{"compound": "monoclinic ordered Sb2Se1.5Te1.5", "space_group": "C2/m, No. 12", "method": "GGA-PBEsol", "remark": "doubtful: it includes the strain energy of another functional's geometry", "energy of formation [eV per atom]": -0.16}
{"compound": "monoclinic PtPd3Ge2Si2", "space_group": "Pm, No. 6", "method": "GGA-PBEsol", "energy of formation [eV per atom]": -0.58}
{"compound": "orthorhombic VNbTi2N4", "space_group": "Pmmm, No. 47", "method": "GGA-PBE", "energy of formation [eV per atom]": -1.31}
{"compound": "SnGeSe2", "space_group": "Cmc21", "method": "r²SCAN", "energy of formation [eV per atom]": -0.27}
{"compound": "WAl12", "space_group": "Im-3", "method": "PET-OMAD-S (machine-learned potential)", "energy of formation [eV per atom]": -0.06}
{"compound": "monoclinic SnPbCdS3", "space_group": "Pm, No. 6", "method": "GGA-PBE", "energy of formation [eV per atom]": -0.48}
{"compound": "rhombohedral potassium tetraselenoantimonate", "space_group": "R3c, No. 161", "method": "r²SCAN", "energy of formation [eV per atom]": -1.03}
{"compound": "rhombohedral AlInO3", "space_group": "R32, No. 155", "method": "RPBE+D3", "energy of formation [eV per atom]": -2.11}
{"compound": "tetragonal ordered Cs0.25Na0.75", "space_group": "P4/mmm, No. 123", "method": "MACE-MPA-0 (machine-learned potential)", "energy of formation [eV per atom]": 0.04}
{"compound": "In3GaSe4", "space_group": "Pm", "method": "PBE+D3", "remark": "doubtful: it includes the strain energy of another functional's geometry", "energy of formation [eV per atom]": -0.53}
{"compound": "SnGeSiN4", "space_group": "P21/m", "method": "GGA-PBE", "energy of formation [eV per atom]": -0.17}
{"compound": "monoclinic In3AlSc2N6", "space_group": "P2/m, No. 10", "method": "PET-OMat-S (machine-learned potential)", "energy of formation [eV per atom]": -0.64}
{"compound": "rhombohedral ordered NaCl0.5Br0.5", "space_group": "R-3m, No. 166", "method": "GGA-PBE", "energy of formation [eV per atom]": -1.75}
{"compound": "orthorhombic ordered Ga0.2Al0.8Sb", "space_group": "Imm2, No. 44", "method": "revTPSS", "remark": "doubtful: it includes the strain energy of another functional's geometry", "energy of formation [eV per atom]": -0.09}
{"compound": "trigonal cesium hexafluorogermanate", "space_group": "P-3m1, No. 164", "method": "r²SCAN+D3(BJ)", "remark": "doubtful: it includes the strain energy of another functional's geometry", "energy of formation [eV per atom]": -3.04}
{"compound": "orthorhombic MoTiSi4", "space_group": "F222, No. 22", "method": "GGA-PBEsol", "remark": "doubtful: it includes the strain energy of another functional's geometry", "energy of formation [eV per atom]": -0.61}